DFT results

formula; symmetry; system; functional; result
trigonal Sn₂S₃Se; P3m1, trigonal; Bi substituting for Se (site 2 of 2), 25% Bi doping; DFT-LDA; calculated gap between the highest occupied and lowest unoccupied levels 0.000 eV
orthorhombic CdSnPSb; I2₁2₁2₁, orthorhombic; Fe substituting for Sn, 1 of 8 replaced; DFT (r2SCAN); calculated gap between the highest occupied and lowest unoccupied levels 0.000 eV
trigonal SrRu₂O₆ (strontium ruthenium oxide); P3̄1m, trigonal; Mg substituting for Ru, 25% Mg doping; DFT (PBEsol); calculated gap between the highest occupied and lowest unoccupied levels 0.000 eV
orthorhombic Li-Sr-Bi compound LiSrBi; Pnma, orthorhombic; neutral native Bi interstitial, 24-atom host supercell; hybrid DFT (HSE06); calculated gap between the highest occupied and lowest unoccupied levels 0.000 eV
hexagonal-diamond germanium; P6₃/mmc, hexagonal; substitutional Be impurity, 25% Be doping; rev-vdW-DF2; calculated gap between the highest occupied and lowest unoccupied levels 0.000 eV
Sn7Ge9; P1; neutral Sn-on-Ge antisite (site 8 of 9), 32-atom cell; hybrid DFT (HSE06); calculated gap between the highest occupied and lowest unoccupied levels 0.036 eV
monoclinic Mg₂SnSiN₄; P2₁, monoclinic; C substituting for N (site 4 of 4), 1 of 16 replaced; r2SCAN+D3(BJ); calculated gap between the highest occupied and lowest unoccupied levels 1.087 eV
La5Ru3Ga2; I213; Sn substituting for Ga, 1 in 8; hybrid DFT (HSE06); calculated gap between the highest occupied and lowest unoccupied levels 0.000 eV
tetragonal Pb₈Se₃Te₅; P4̄m2, tetragonal; neutral Te vacancy (site 4 of 4), 32-atom host supercell; hybrid DFT (HSE06); calculated gap between the highest occupied and lowest unoccupied levels 0.000 eV
monoclinic CsAuCdTe₂ (cesium gold cadmium telluride); C2/m, monoclinic; I substituting for Te, 1 of 12 replaced; hybrid DFT (HSE06); calculated gap between the highest occupied and lowest unoccupied levels 0.000 eV
epsilon-molybdic oxide; -; Ag substituting for Mo, 1 of 8 replaced; rVV10; calculated gap between the highest occupied and lowest unoccupied levels 0.080 eV
monoclinic Sn₂Si₄C₅Ge; P2, monoclinic; neutral native Sn interstitial, 48-atom host supercell; TM; calculated gap between the highest occupied and lowest unoccupied levels 0.000 eV
pyroxene-type BiGaO₃; -; Zr substituting for Bi, 1 of 8 replaced; DD-r2SCANH; "calculated gap between the highest occupied and lowest unoccupied levels 1.757 eV; M_tot per cell 1 μ_B; maximum site-projected spin moment 0.126 μ_B"
trigonal Rb₂LiTiCl₆ (rubidium lithium titanium chloride); P3̄m1, trigonal; neutral native Ti interstitial, 30-atom host supercell; LC-ωPBE; "calculated gap between the highest occupied and lowest unoccupied levels 5.264 eV; M_tot per cell 5 μ_B; maximum site-projected spin moment 1.619 μ_B"
wurtzite gallium(III) phosphide; -; Re substituting for Ga, 12.5% Re doping; DFT (PBEsol); calculated gap between the highest occupied and lowest unoccupied levels 0.000 eV
trigonal SrBi₂O₆ (strontium bismuth oxide); P3̄1m, trigonal; P substituting for O, 1 of 18 replaced; hybrid DFT (HSE06); calculated gap between the highest occupied and lowest unoccupied levels 0.000 eV